Sc20O19 (I4/m), (120) surface by r2SCAN (remark: on (120), nearest to Sc) => barrier to splitting gaseous H2 in r2SCAN 0.001 eV
InSc4N3(10-10) surface (P63/mmc, No. 194) by r2SCAN (remark: on (10−10), with the saddle 0.18 eV below the gas) => barrier to splitting gaseous H2 in r2SCAN 0 eV